{"compound": "Cu2CdSnS4(001) with a ScAl3(100) overlayer", "method": "r2SCAN+rVV10", "remark": "this method failed a lab check: work of separation", "work per unit area to separate the interface into two free surfaces [J/m2]": 1.43}
{"compound": "BeSe(110)/Ba2ZnAs2(110) heterointerface", "method": "r2SCAN+rVV10 with HSE06 band edges", "E_v(BeSe) - E_v(Ba2ZnAs2) [eV]": -2.58, "E_c(BeSe) - E_c(Ba2ZnAs2) [eV]": -0.358}
{"compound": "Pm-3m RuAl(110) on R-3 Te4O9(0001), fit 2", "method": "r2SCAN+rVV10 with HSE06 band edges", "remark": "this method failed a lab check: a barrier's change between two metals on one substrate", "E_c − E_F at the interface [eV]": 0.872, "E_F − E_v at the interface [eV]": 2.75}
{"compound": "interface of InAs with In0.25Al0.375Ga0.375As, strained to In0.625Al0.375As (001)", "method": "HSE06 with spin–orbit coupling", "E_c(In0.25Al0.375Ga0.375As) - E_c(InAs) [eV]": 0.595, "E_v(InAs) - E_v(In0.25Al0.375Ga0.375As) [eV]": 0.172, "theoretical band gap of InAs [eV]": 0.319, "theoretical band gap of In0.25Al0.375Ga0.375As [eV]": 1.09}
{"compound": "tetragonal BaTiO3(100)/Cu3TaTe4(110) heterointerface", "method": "r2SCAN+rVV10 with HSE06 band edges", "E_v(BaTiO3) - E_v(Cu3TaTe4) [eV]": -2.92, "E_c(BaTiO3) - E_c(Cu3TaTe4) [eV]": -1.26}
{"compound": "Fm-3m LuN(100) on Fd-3m Ge(111)", "method": "r2SCAN+rVV10 with HSE06 band edges", "E_v(LuN) - E_v(Ge) [eV]": -0.830, "E_c(LuN) - E_c(Ge) [eV]": -0.437}
{"compound": "Cu(110) contact on Cu3TaS4(110), fit 3", "method": "r2SCAN+rVV10 with HSE06 band edges", "remark": "this method failed a lab check: a barrier's change between two metals on one substrate", "E_c − E_F at the interface [eV]": 1.25, "E_F − E_v at the interface [eV]": 1.59}
{"compound": "Os in contact with Ge(100)", "method": "r2SCAN", "interfacial energy [J/m2]": 1.72}
{"compound": "SiC(110) (F-43m) with a Ba2Nb5O9(001) overlayer", "method": "r2SCAN+rVV10", "shortest nearest-neighbor distance across the interface [angstrom]": 1.78, "interface dipole barrier [eV]": -2.15}
{"compound": "TiSi(001) with a Pd(111) overlayer", "method": "r2SCAN+rVV10", "work per unit area to separate the interface into two free surfaces [J/m2]": 4.36, "shortest nearest-neighbor distance across the interface [angstrom]": 2.30, "work function of Pd minus that of TiSi [eV]": 1.31}
{"compound": "Fm-3m SrO(100) on I-42d ZnSiAs2(100)", "method": "r2SCAN+rVV10", "work per unit area to separate the interface into two free surfaces [J/m2]": 0.360, "shortest nearest-neighbor distance across the interface [angstrom]": 1.83, "interface dipole barrier [eV]": -2.03}
{"compound": "I4/mmm La2O2Te(103) on Fm-3m NaBr(110)", "method": "r2SCAN+rVV10 with HSE06 band edges", "E_v(La2O2Te) - E_v(NaBr) [eV]": 2.97, "E_c(La2O2Te) - E_c(NaBr) [eV]": 0.250}
{"compound": "Mo0.25W0.75Te2 on PtTe2", "method": "r2SCAN+rVV10 with HSE06 band edges", "remark": "this method failed a lab check: barrier for holes", "E_v(PtTe2) - E_v(Mo0.25W0.75Te2) [eV]": 0.350}
{"compound": "cubic CdSe(110)/Ag3PO4(110) heterointerface", "method": "r2SCAN+rVV10 with HSE06 band edges", "E_v(CdSe) - E_v(Ag3PO4) [eV]": 0.521, "E_c(CdSe) - E_c(Ag3PO4) [eV]": 0.142}
{"compound": "Mg(10-10) with a Cr3Si(100) overlayer, fit 2", "method": "r2SCAN+rVV10", "work per unit area to separate the interface into two free surfaces [J/m2]": 2.34, "shortest nearest-neighbor distance across the interface [angstrom]": 2.59, "work function of Cr3Si minus that of Mg [eV]": 1.20}
{"compound": "La3TaO7(110) with a CaCd2P2(10-11) overlayer", "method": "r2SCAN+rVV10", "work per unit area to separate the interface into two free surfaces [J/m2]": 0.894, "shortest nearest-neighbor distance across the interface [angstrom]": 2.16, "interface dipole barrier [eV]": 1.87}
{"compound": "P21/m In6S7(101) on P63/mmc InSe(0001)", "method": "r2SCAN+rVV10 with HSE06 band edges", "E_v(In6S7) - E_v(InSe) [eV]": 0.841, "E_c(In6S7) - E_c(InSe) [eV]": 0.424}
{"compound": "hexagonal GaN(11-20)/monoclinic HfZrO4(10-2) [ferroelectric hafnia (210)] heterointerface", "method": "r2SCAN+rVV10 with HSE06 band edges", "E_v(GaN) - E_v(HfZrO4) [eV]": 1.75, "E_c(GaN) - E_c(HfZrO4) [eV]": -0.768}
{"compound": "P21/m HfS3(001) on Fd-3m Ca2Nb2O7(110)", "method": "r2SCAN+rVV10", "work per unit area to separate the interface into two free surfaces [J/m2]": 0.293, "shortest nearest-neighbor distance across the interface [angstrom]": 2.86, "interface dipole barrier [eV]": -0.217}
{"compound": "InSe(0001) (P63/mmc)/rhombohedral Al2O3(0001) heterointerface", "method": "r2SCAN+rVV10 with HSE06 band edges", "E_v(InSe) - E_v(Al2O3) [eV]": 1.59, "E_c(InSe) - E_c(Al2O3) [eV]": -5.48}
{"compound": "1L-WS2/1L-HfSSe", "method": "r2SCAN+rVV10", "interlayer binding energy per unit area [meV/Å^2]": 15.8, "vdW gap width [angstrom]": 3.42, "interfacial dipole step ΔV [eV]": -0.0291}
{"compound": "InAs(110) with a BeO(11-20) overlayer", "method": "r2SCAN+rVV10", "work per unit area to separate the interface into two free surfaces [J/m2]": 0.221, "shortest nearest-neighbor distance across the interface [angstrom]": 2.83, "interface dipole barrier [eV]": 0.0379}
{"compound": "PdSe2(001)/WSe2(0001) heterointerface", "method": "r2SCAN+rVV10 with HSE06 band edges", "E_v(PdSe2) - E_v(WSe2) [eV]": 0.279}
{"compound": "rhombohedral BaTiO3(11-20)/cubic HfO2(110) heterointerface", "method": "r2SCAN+rVV10 with HSE06 band edges", "E_v(BaTiO3) - E_v(HfO2) [eV]": -0.484, "E_c(BaTiO3) - E_c(HfO2) [eV]": -2.25}
{"compound": "Mo(100) contact on Ar(111), fit 4", "method": "r2SCAN+rVV10 with HSE06 band edges", "remark": "this method failed a lab check: a barrier's change between two metals on one substrate", "E_c − E_F at the interface [eV]": 2.75, "E_F − E_v at the interface [eV]": 7.66}
{"compound": "Pnma CaTiO3(010) on Pna21 CdP2(100)", "method": "r2SCAN+rVV10 with HSE06 band edges", "E_v(CaTiO3) - E_v(CdP2) [eV]": -2.76, "E_c(CaTiO3) - E_c(CdP2) [eV]": -0.949}
{"compound": "R-3m GeSb2Te4(0001) on I4/mcm KInTe2(100)", "method": "r2SCAN+rVV10 with HSE06 band edges", "E_v(GeSb2Te4) - E_v(KInTe2) [eV]": 1.05, "E_c(GeSb2Te4) - E_c(KInTe2) [eV]": -0.327}
{"compound": "BaZnS2", "space_group": "Pnma", "method": "r2SCAN", "average volume per atom [Å^3/atom]": 24.9}
{"compound": "F-43m ZnSe(100) on Pa-3 RuS2(100)", "method": "r2SCAN+rVV10", "work per unit area to separate the interface into two free surfaces [J/m2]": 1.11, "shortest nearest-neighbor distance across the interface [angstrom]": 2.35, "interface dipole barrier [eV]": -0.376}
{"compound": "Tm in contact with CdSe(0001)", "method": "r2SCAN with HSE06 band edges", "remark": "this method failed a lab check: a barrier's change between two contacts on one III–V crystal; this method failed a lab check: a barrier's change between two nitrides or other such compounds on Si or Ge; 4f levels left out", "E_c − E_F at the interface [eV]": -0.554, "E_F − E_v at the interface [eV]": 1.97}
{"compound": "AgAlSe2(101) with an Au(100) overlayer, fit 4", "method": "r2SCAN+rVV10", "shortest nearest-neighbor distance across the interface [angstrom]": 2.56, "interface dipole barrier [eV]": 0.189}
{"compound": "Hf3SnO8", "space_group": "P-1, No. 2", "method": "HSE06", "theoretical band gap E_g [eV]": 5.05}